Calculated properties

Calculations on CdLiCsTe₂ (I-4m2) with HSE06 hybrid DFT yield a computed smallest direct gap of 2.384 eV.

With HISS, we obtain for a film with its surfaces parallel to the (10-10) planes of Na₃Ba₃As₂Bi (with a thickness of about 7 Å, orientation given in the ordered crystal's own axes) a computed smallest direct gap of 0.656 eV.

When GeBiSbTe4 (trigonal, R-3m) is measured, the band gap is 0.2 eV. Calculations on GeBiSbTe₄ (C2/m) with HSE06@PBE yield a computed smallest direct gap of 0.787 eV.

With LAK, we obtain for Zn₂MgS₃ (Cmc2₁) a computed smallest direct gap of 3.641 eV.

Calculations on the (11-20) surface of Al5As3Sb2 (R3m) (4.1 Å film) with r2SCAN meta-GGA yield a computed smallest direct gap of 2.203 eV.

Calculations on the (11-20) surface of TlYSSe (P6₃mc) (10.1 Å thin film) with HSE06 hybrid DFT yield a computed smallest direct gap of 2.549 eV.

Calculations on the (11-20) surface of Rb₃OI (P6₃/mmc) (7.7 Å thin film) with r²SCAN+D4 yield a computed smallest direct gap of 1.262 eV.

Calculations on the (100) surface of SrTe₂ (I4/mcm) (6.9 Å thin film) with HSE06 hybrid DFT yield a computed smallest direct gap of 2.070 eV.

Calculations on the (010) surface of Pb₄O₂SBr₂ (C2/m) (6.1 Å thin film) with HSE06 hybrid DFT yield a computed smallest direct gap of 2.260 eV.

Calculations on bismuth phosphate (Cmcm) with r²SCAN+D3(BJ)-ATM yield a computed smallest direct gap of 4.674 eV.

With HSE06 hybrid DFT, we obtain for the (100) surface of ordered Cd₀.₄Hg₀.₆Te (Imm2) (4.6 Å thin film) a computed smallest direct gap of 2.227 eV.

Calculations on the (11-20) surface of CdBeSSe (P3m1) (17.1 Å thin film) with HSE06 hybrid DFT yield a computed smallest direct gap of 2.316 eV.

With HLE16, we obtain for the (110) surface of In₂KClBr₂ (I4/mmm) (6.4 Å thin film) a computed smallest direct gap of 3.837 eV.

With DFT-LDA, we obtain for the (010) surface of KRbSe₅ (Cm) (8.4 Å thin film) a computed smallest direct gap of 1.088 eV.

With HSE06 hybrid DFT, we obtain for GeAs₂Te₄ (R-3m) a computed smallest direct gap of 0.513 eV and a hole mass (harmonic mean over directions) of 0.172 m_e.

With vdW-DF3-opt2, we obtain for the (010) surface of AgScSrSeTe₂ (Cmcm) (14.1 Å thin film) a computed smallest direct gap of 0.598 eV.